{"compound": "HfTi4Zn5", "space_group": "P4/mmm", "method": "DFT-r2SCAN", "density of states within about 0.4 eV of the Fermi level [states/eV per atom]": 0.601}
{"compound": "D024 TiPd3", "method": "optPBE-vdW", "density of states within about 0.4 eV of the Fermi level [states/eV per atom]": 0.561}
{"compound": "MgYSn2", "space_group": "P4/mmm", "system": "Ca substituting for Mg, 1 in 8", "method": "DFT-HSE06", "density of states within about 0.4 eV of the Fermi level [states/eV per atom]": 0.427}
{"compound": "TiRu2IrCo4", "space_group": "C2/m", "system": "Rh substituting for Co (site 1 of 3), 1 in 16", "method": "DFT-HSE06", "density of states within about 0.4 eV of the Fermi level [states/eV per atom]": 0.681}
{"compound": "Ba5CaMg4", "space_group": "P4/mmm", "system": "In substituting for Mg (site 2 of 2), 1 in 16", "method": "r2SCAN+SOC", "density of states within about 0.4 eV of the Fermi level [states/eV per atom]": 0.996}
{"compound": "Mg2InN", "space_group": "R-3m", "system": "neutral Mg-on-In antisite, 28-atom cell", "method": "DFT-HSE06", "density of states within about 0.4 eV of the Fermi level [states/eV per atom]": 0.204}
{"compound": "Ta3Nb2N5", "space_group": "P-6m2", "system": "neutral Nb vacancy (V(Nb)), 40-atom cell", "method": "DFT-r2SCAN", "density of states within about 0.4 eV of the Fermi level [states/eV per atom]": 0.192}
{"compound": "W4Te7S", "space_group": "Pm", "method": "MS-PBEl", "density of states within about 0.4 eV of the Fermi level [states/eV per atom]": 0.255}
{"compound": "Y4BSe3", "space_group": "Cmmm", "method": "DFT-HSE06", "density of states within about 0.4 eV of the Fermi level [states/eV per atom]": 0.227, "shear modulus (Hill average) [GPa]": 55.58, "Young's modulus (Hill average) [GPa]": 135.5, "Poisson's ratio (Hill average)": 0.219, "longitudinal speed of sound in a polycrystal [km/s]": 5.312, "transverse speed of sound in a polycrystal [km/s]": 3.187}
{"compound": "Mn3Co4Pt", "space_group": "P4mm", "method": "DFT-r2SCAN", "density of states within about 0.4 eV of the Fermi level [states/eV per atom]": 0.855, "spin polarisation near the Fermi level [%]": -13.34, "largest spin moment on one atom [μB]": 3.278}
{"compound": "Zr5Te6", "space_group": "P-3m1", "system": "Cl replacing Te (Cl(Te)) (site 1 of 3), 1 in 18", "method": "DFT-HSE06", "density of states within about 0.4 eV of the Fermi level [states/eV per atom]": 0.411}
{"compound": "MoSn3S4Te4", "space_group": "Cm", "system": "neutral antisite Mo on the Sn sublattice (Mo(Sn)) (3-fold site), 24-atom cell", "method": "HISS", "density of states within about 0.4 eV of the Fermi level [states/eV per atom]": 0.354}
{"compound": "4Hb-TaS2", "space_group": "P63/mmc", "method": "r2SCAN+SOC", "density of states within about 0.4 eV of the Fermi level [states/eV per atom]": 0.493}
{"compound": "Ge7Si5C2", "space_group": "R3m", "system": "neutral native C interstitial (C(i)), 42-atom cell", "method": "DFT (LDA)", "density of states within about 0.4 eV of the Fermi level [states/eV per atom]": 0.168}
{"compound": "YbCuSb", "space_group": "P6_3/mmc", "system": "Pd replacing Cu (Pd(Cu)), 1 in 8", "method": "r2SCAN+SOC", "remark": "doubtful", "density of states within about 0.4 eV of the Fermi level [states/eV per atom]": 3.568}
{"compound": "Ti8Al2C3N3", "space_group": "P3m1", "system": "O replacing N (O(N)) (site 2 of 3), 16.7% O", "method": "DFT-PBEsol", "density of states within about 0.4 eV of the Fermi level [states/eV per atom]": 0.406}